First-principles data

Calculations on TiSi3O8 (I-42d) (I-4 atomic arrangement) with GGA-PBEsol yield a ΔE relative to the P-4m2 configuration of -12.74 meV atom⁻¹.
With GFN1-xTB (tight binding), we obtain for AlGaP2 (F-43m) a ΔE relative to the P-4m2 configuration of 3.869 meV atom⁻¹.